- single fluorine atom on a pristine suspended single-layer 1H-WSe₂ membrane, where it lands: HSE06-D3(BJ) on r2SCAN+rVV10 geometries magnetic moment from the integrated net spin density 1 μB, calculated band gap at Γ for a periodic sheet of 81 atoms 0.91 eV
- VN (Fm3̄m), in shear on (110) along [1-10], other stresses relaxed: DFT-r2SCAN (remark: in r2SCAN the structure is unstable, or nearly so, even before it's strained; run without spin, though a magnetic state lies lower at the highest stress) E_strain at shear strain γ = 21% 217.9 meV/atom, E_strain at shear strain γ = 24.5% 272.2 meV/atom, E_strain at shear strain γ = 28% 324.4 meV/atom
- extra carbon atom in an interstitial position near the SiO₂/SiC(112̄0) boundary (4H polytype), 4.6 Å into the amorphous SiO2 from interface 2, bonded to 1 O + 1 Si at charge +2, bonded to 1 O + 2 Si at charge -2: DFT-HSE06 (remark: one site in one model; includes a wider rearrangement of the stack; its rebonding leaves an atom further out short of a bond; not converged with the cell's size; this method missed its lab check) effective Hubbard correlation energy U of the defect at charge +1 -1.38 eV
- reaction Rh(Me-amd)(CO)2* → Rh(Me-amd)(CO)* + CO* on Rh(111) precovered with 10.2 H per nm², 1.57 nm² cell, Me-amd: N,N'-dimethylacetamidinate: RPBE//rev-vdW-DF2 E_a,app (from the gas-phase reactant) -0.48 eV, ΔΔE_TS (covered − clean, each vs. gas phase) 0.10 eV
- amorphous In-Ga mixed oxide with a molar In-to-Ga ratio of 1:1, O atom (bonded to 3 Ga; 2.45 Å from the defect) at interstitial H (charge -1; as H on metal; nearest metals Ga at 1.7 Å, In at 1.8 Å, Ga at 2.7 Å, In at 3.1 Å and Ga at 3.3 Å): LAK on r2SCAN geometries (remark: such values missed their lab check; a learned potential made the glass; usually not the lowest form at this charge; includes a lasting rearrangement of the glass) C_Q(¹⁷O) 4.73 MHz
- interstitial O near the interface of SiO2 on Si(001) (model 2), 0.0 Å into the Si from interface 1, bonded to 2 Si at charge 0: DFT-r2SCAN (remark: one site in one model; shallow levels aren't counted; the defect moves or rebonds away from this site) charge state of lowest formation energy over the whole Si band gap 0.00 e
- HfSiO₄ (I4₁/amd), La at the Hf position, charge 0, spin 1/2, about C1 symmetry, nucleus: O with 1 Si at 1.64 Å and 2 Hf at 2.12 to 2.27 Å, 2.7 Å from the atom with the most spin: DD-PBE0 on HSE06 geometries (remark: the defect's images may have set the spin's place) isotropic hyperfine interaction with the oxygen-17 nucleus -5.39 MHz, axial component of the ¹⁷O hyperfine tensor, (A∥ − A_iso)/2 -2.13 MHz, nuclear quadrupole coupling constant of ¹⁷O 3.34 MHz, ∫(ρ↑ − ρ↓) dV over the atom's Voronoi cell 0.010 electrons
- BN (F-43m), C on B's site next to a vacancy of B, charge -1, spin 1/2, about Cs symmetry, nucleus: B with 4 N at 1.48 to 1.60 Å, 3.05 Å from the atom with the most spin, mean of 2 alike: r2SCAN on HSE06 geometries (remark: in a test radical the isotropic part was over 25% off the all-electron value) isotropic ¹¹B hyperfine coupling constant -4.50 MHz, axial part b of the boron-11 hyperfine tensor (where A∥ = a + 2b) 0.65 MHz
- CF₂ on α-Al₂O₃(0001) chlorinated to 5.1 terminal Cl per nm², with 5.1 bridging OH per nm², coverage 0.73 per nm², intact: r2SCAN+rVV10 (remark: at best metastable, as a reacted form is lower in r2SCAN+rVV10; a bond of the surface opens) slab deformation energy 3.14 eV, molecular deformation energy on adsorption 0.33 eV, interaction energy of the deformed adsorbate and surface -4.26 eV, non-local dispersion part of the adsorption energy -0.27 eV, change in vibrational zero-point energy (ZPE) due to adsorption 0.12 eV, highest harmonic vibrational frequency of the adsorbate 1203 cm⁻¹
- polar Pca2₁ HfO₂ containing Y on 12.5% of cation sites together with compensating O-site vacancies on 3.12% of O sites, clamped to the polar phase's (111) plane at -2% biaxial strain, in its own lowest orientation, one quasi-random Hf28Y4O62 cell: HSE06 on r2SCAN+rVV10 geometries (remark: not checked against measurements) calculated E_gap (counting any defect levels) 5.50 eV
- gas-phase dissociative electron attachment e⁻ + WO2(NEt2)2 → WO(NEt2)2⁻ + O: B2GP-PLYP-D3(BJ)//ωB97X-D3(BJ) (remark: not checked against measurements) thermodynamic threshold energy at 0 K 7.16 eV
- first transition state in the aqueous cleavage of the Si-H bond of Si(OH)3-H by NH2O⁻, 3 further explicit waters, etchant at 1 mol/L, associative path; at this point: Si-O forms: ωB97M-V/SMD//B3LYP-D4 Wiberg bond order (WBO) of the silicon–hydrogen bond to the leaving group 0.81, IAO net charge q(Si) of the central atom 1.65 e, charge of the departing H atom in the intrinsic atomic orbital basis -0.25 e, Si-O Wiberg bond order (forming bond) 0.19
- amorphous In-Ga mixed oxide with a molar In-to-Ga ratio of 2:1, In atom (bonded to 6 O; 2.98 Å from the defect) at interstitial H (charge +1; as a hydroxyl; nearest metals In at 2.5 Å, In at 2.6 Å, Ga at 2.6 Å, In at 3.0 Å and In at 3.3 Å): DFT-r2SCAN (remark: such values missed their lab check, which had only other elements; a learned potential made the glass) indium-115 quadrupolar coupling C_Q 269 MHz, electric field gradient asymmetry parameter 0.81
- baddeleyite-type HfO₂, Ti at the Hf position neighboring Zr at the Hf position, charge -2, spin 1, about C1 symmetry, nucleus: Hf with 7 O at 2.05 to 2.27 Å, 3.39 Å from the atom with the most spin: DFT-HSE06 (remark: hardly checked against measurements for such a metal; the isotropic part lacks core polarization) isotropic component of the ¹⁷⁷Hf hyperfine tensor 2.67 MHz, ¹⁷⁷Hf dipolar HFC A_dip (A∥ = A_iso + 2A_dip) -0.07 MHz
- low-density amorphous InGaZnO₄ (5.24 g/cm³), O atom (bonded to 2 In and 1 Zn; 2.08 Å from the defect) at an O vacancy with one H 3.7 Å away (charge -1; as H on metal; the missing O was bonded to 1 In and 2 Zn; the metals nearest to the vacant site are In at 1.7 Å, Zn at 1.8 Å, Zn at 1.9 Å, Zn at 2.5 Å and Zn at 3.2 Å): DFT-r2SCAN (remark: not checked against measurements; a learned potential made the glass; metals trap two of the electrons, and in HSE06 such forms are almost never as stable as charge +1; without the cell's charged background, about 0.2 eV higher per unit of positive charge; with the core hole its sign may differ) initial-state chemical shift of the O 1s binding energy from its mean in the defect-free film -0.70 eV, O 1s binding energy shift without final-state effects, relative to the same atom in the absence of the defect 0.14 eV
- SiC (P63mc), interstitial B at the threading edge (a-type) dislocation, 4H polytype, Burgers vector 1/3⟨11-20⟩, line along [0001], glide plane (1-100), lowest core structure found, one defect per 10.1 Å of line: HSE06 on r2SCAN geometries (remark: the same calculation in r2SCAN missed its lab check in Si; may not be converged with the cell's size; a better reconstructed core would probably bind less) defect–dislocation binding energy at midgap E_F, q = 0 at the core and q = +1 in the bulk, positive for attraction 8.82 eV, binding energy to the dislocation in charge state +1 (positive = attractive) 8.67 eV, binding energy to the dislocation in charge state -1 (positive = attractive) 10.79 eV
- hexagonal La₂O₃ (0001), bare before modification, with 5.8 O/nm² substituted by 2 F each, removal of one surface atom as LaF3(g), 1.20 nm² cell: HSE06//r2SCAN+rVV10 (remark: not checked against measurements; a rebuilt layer, which a real surface needn't reach; an upper bound; the slab may be too thin) energy of removal at the most favourable site found, using surface ligands where any are needed 6.35 eV
- zinc-blende ZnS (F-43m), interstitial Ta: DD-RSH-CAM nearest-neighbour Ta–S distance, charge state +5 2.26 Å, nearest-neighbour Ta–S distance, charge state +3 2.53 Å, nearest-neighbour Ta–S distance, charge state +2 2.63 Å, nearest-neighbour Ta–Zn distance, charge state +1 2.49 Å, nearest-neighbour Ta–S distance, charge state -1 2.38 Å
- AlGa₃P₄ (P4̄3m), Pd at the Ga position, an ordered alloy: DD-RSH-CAM highest thermodynamically stable charge state 1 e
- a-In–Ga–Zn–O with cation ratio In:Ga:Zn = 2:1:1, Zn atom (bonded to 4 O; 3.31 Å from the defect) at interstitial H (charge -1; as H on metal; nearest metals In at 1.8 Å, In at 2.1 Å, In at 2.8 Å, Ga at 3.1 Å and In at 3.2 Å): DFT-r2SCAN (remark: such values missed their lab check; a learned potential made the glass; usually not the lowest form at this charge) ⁶⁷Zn C_Q 38.9 MHz, electric field gradient asymmetry parameter 0.18
- the gas-phase protolysis Nb(CH3)3Cl2 + N2H4 → Nb(NH2NH)(CH3)3Cl + HCl: ωB97M-V//ωB97X-D3(BJ) (remark: this method missed its lab check on transition metals' reaction enthalpies) ΔH of reaction at 298 K 6.9 kJ/mol, reaction Gibbs free energy (T = 100 °C, p = 1 bar) 18.2 kJ/mol, reaction Gibbs free energy (T = 200 °C, p = 1 bar) 20.2 kJ/mol, reaction Gibbs free energy (T = 300 °C, p = 1 bar) 21.7 kJ/mol, reaction Gibbs free energy (T = 400 °C, p = 1 bar) 23.0 kJ/mol
- surface reaction Al(iPr-amd)(C₂H₅)(a) → Al(C₂H₅)(a) + iPr-amd(a) on a slab of Al-terminated Ni₂Al₃(101̄1), iPr-amd: N,N'-diisopropylacetamidinate: optB88-vdW//rev-vdW-DF2 (remark: this method puts whole depositions too far uphill) reaction energy E_rxn, non-interacting separate adsorbates -0.02 eV
- N on O's site near the interface of amorphous HfO2 on amorphous In3GaZn2O8, 0.5 Å into the amorphous In3GaZn2O8 from interface 1, at a site bonded to 1 Ga + 1 Hf + 1 Zn, Fermi level at the VBM of amorphous In3GaZn2O8, against N2 molecules and O2 molecules: DFT-HSE06 (remark: one site in one model; not checked against measurements) E_form(q = +1) 3.68 eV, E_form(q = 0) 4.95 eV
- the reaction HfCp(NH)* → Hf(NH)* + (Cp)* on Hf/N-terminated HfN(100): optB88-vdW//rev-vdW-DF2 (remark: this method puts whole depositions too far uphill) reaction energy E_rxn, non-interacting separate adsorbates 0.95 eV